Simulation summary

We ran SG4 on a neutral interstitial He atom in Ca₃Au₉Sn₂ (C2/m) (28-atom supercell, referenced to the pure elements) (remark: doubtful: it includes the strain energy of another functional's geometry) and found that its defect formation energy is 1.2 eV. We ran r2SCAN+SOC on a neutral N vacancy (site 4 of 7) in Hf2Zr4TiN7 (Cm) (42-atom cell, from the pure elements) (remark: doubtful: it includes the strain energy of another functional's geometry) and found that its defect formation energy is 3.2 eV. When a neutral Si-on-Ge antisite defect in ordered Sn₀.₅Ge₂Si₀.₅N₄ (F4̄3m) (28-atom supercell, referenced to the pure elements) is calculated with HSE06 (remark: doubtful: it includes the strain energy of another functional's geometry), the defect formation energy is -2.3 eV. We ran r²SCAN on a neutral Cr-on-Mn antisite in Mn2Cr3GaS8 (R-3m) (28-atom cell, from the pure elements) (remark: doubtful: it includes the strain energy of another functional's geometry) and found that its defect formation energy is 1.1 eV. When a neutral Sr vacancy in SrInB₂O₆ (R3̄) (40-atom supercell, referenced to the pure elements) is calculated with HSE06 (remark: doubtful: it includes the strain energy of another functional's geometry), the defect formation energy is 12.3 eV. We ran PBEsol+D3(BJ) on a neutral H interstitial in CdZn7SeTe7 (Pm) (32-atom cell, from the pure elements) (remark: doubtful: it includes the strain energy of another functional's geometry) and found that its defect formation energy is 1.7 eV. When a neutral Au vacancy (14-fold site) in Ca4Au3Sb (I4/mmm) (32-atom cell, from the pure elements) is calculated with PET-OMAD-S (machine-learned potential), the defect formation energy is 0.9 eV. We ran HSE06 on a neutral H interstitial in Zr4C3O (Cmmm) (32-atom cell, from the pure elements) (remark: doubtful: it includes the strain energy of another functional's geometry) and found that its defect formation energy is 1.1 eV. We ran GAM on a neutral interstitial H atom in Zr₇C₂N₅ (C2/m) (42-atom supercell, referenced to the pure elements) (remark: doubtful: it includes the strain energy of another functional's geometry) and found that its defect formation energy is 1.1 eV. We ran r²SCAN on a neutral O vacancy (site 4 of 6) in MgCdZn4O6 (Pm) (24-atom cell, from the pure elements) and found that its defect formation energy is 2.8 eV. When a neutral Si-on-Rh antisite in YbRh2Si2 (I4/mmm) (25-atom cell, from the pure elements) is calculated with MS2 (remark: doubtful: it includes the strain energy of another functional's geometry), the defect formation energy is 2.7 eV. We ran AM05 on a neutral Ag vacancy (4-fold site) in CsAgCl₃ (I4/mmm) (40-atom supercell, referenced to the pure elements) (remark: doubtful: it includes the strain energy of another functional's geometry) and found that its defect formation energy is 1.4 eV. We ran SG4 on a neutral V vacancy (site 1 of 3) in HfTa2V3C6 (P4mm) (48-atom cell, from the pure elements) (remark: doubtful: it includes the strain energy of another functional's geometry) and found that its defect formation energy is 4.6 eV. When a neutral Hf vacancy (site 1 of 2) in Hf₂Ta₅MoC₆ (P1) (28-atom supercell, referenced to the pure elements) is calculated with MS-B86bl (remark: doubtful: it includes the strain energy of another functional's geometry), the defect formation energy is 4.7 eV. We ran r2SCAN+D4 on a neutral Li vacancy in tetragonal antiperovskite Li₂HOCl (40-atom supercell, referenced to the pure elements) (remark: doubtful: it includes the strain energy of another functional's geometry) and found that its defect formation energy is 5.1 eV. When a neutral Se vacancy (site 2 of 9) in Ta₂Sn₃SSe₉ (P3m1) (45-atom supercell, referenced to the pure elements) is calculated with HSE06+D3(BJ) (remark: doubtful: it includes the strain energy of another functional's geometry), the defect formation energy is 2.8 eV. We ran r²SCAN on a neutral In vacancy (next to 4 Se) in CuIn₅S₄Se₄ (P4̄2m) (28-atom supercell, referenced to the pure elements) and found that its defect formation energy is 3.5 eV. We ran MS1 on a neutral Sb vacancy in Zr2Ni4GaSb (P-3m1) (32-atom cell, from the pure elements) (remark: doubtful: it includes the strain energy of another functional's geometry) and found that its defect formation energy is 3.5 eV. When a neutral Zn-on-Ta antisite defect in TaPdZn₂ (P4/mmm) (32-atom supercell, referenced to the pure elements) is calculated with HSE06 (remark: doubtful: it includes the strain energy of another functional's geometry), the defect formation energy is 0.4 eV. We ran LDA on a neutral Si vacancy (site 6 of 7) in ordered Sn₀.₁₂₅Si₀.₈₇₅ (P2₁/m) (supercell size: 32 atoms, chemical potential limit: Si-rich) (remark: doubtful: it includes the strain energy of another functional's geometry) and found that its defect formation energy is 3.0 eV. When a neutral Zr-on-Al antisite in Zr3IrRhNiAl3 (P3) (27-atom cell, from the pure elements) is calculated with PBEsol, the defect formation energy is 1.4 eV. We ran r²SCAN on a neutral S vacancy (site 4 of 4) in Hf₂ZrTaS₈ (P2/m) (24-atom supercell, referenced to the pure elements) (remark: doubtful: it includes the strain energy of another functional's geometry) and found that its defect formation energy is 3.2 eV. When a neutral Ga vacancy (site 2 of 4) in ordered Ga₀.₅Al₀.₅As₀.₂₅Sb₀.₇₅ (Pm) (32-atom supercell, referenced to the pure elements) is calculated with PBEsol (remark: doubtful), the defect formation energy is 2.0 eV. When a neutral interstitial Cu atom in ordered Cd₀.₇₅Zn₀.₂₅Te (Pmc2₁) (32-atom supercell, referenced to the pure elements) is calculated with LDA (remark: doubtful: it includes the strain energy of another functional's geometry), the defect formation energy is 1.7 eV. We ran BEEF-vdW on a neutral N vacancy (site 2 of 3) in Ti3CrCN3 (R3m) (32-atom cell, from the pure elements) (remark: doubtful: it includes the strain energy of another functional's geometry) and found that its defect formation energy is 1.6 eV. We ran MS0 on a neutral Sn vacancy in Mg7InSn2 (I4/mmm) (30-atom cell, from the pure elements) (remark: doubtful: it includes the strain energy of another functional's geometry) and found that its defect formation energy is 1.8 eV. When a neutral O vacancy (site 1 of 3) in SrCaHf2O6 (Imm2) (30-atom cell, from the pure elements) is calculated with HSE06 (remark: doubtful: it includes the strain energy of another functional's geometry), the defect formation energy is 6.7 eV. When a neutral Sb vacancy (site 3 of 5) in In₆AsSb₅ (C2) (36-atom supercell, referenced to the pure elements) is calculated with LDA (remark: doubtful: it includes the strain energy of another functional's geometry), the defect formation energy is 2.5 eV. We ran BLYP on a neutral Na vacancy (9-fold site) in Na3As-type sodium phosphide (supercell size: 24 atoms, chemical potential limit: P-rich) and found that its defect formation energy is 0.6 eV. When a neutral Mg-on-Sc antisite defect in MgSc₂Al₉ (P4/mmm) (48-atom supercell, referenced to the pure elements) is calculated with OFR2 (remark: doubtful: it includes the strain energy of another functional's geometry), the defect formation energy is 2.0 eV. When a neutral Hf-on-Ta antisite defect (site 1 of 2) in ordered Hf₀.₅Zr₁.₅TaN₃ (Cm) (36-atom supercell, referenced to the pure elements) is calculated with PBEsol, the defect formation energy is -1.2 eV. We ran PBEsol on a neutral interstitial Li atom in Ba₃Hf₂MnO₉ (P3̄m1) (30-atom supercell, referenced to the pure elements) (remark: doubtful) and found that its defect formation energy is 0.7 eV.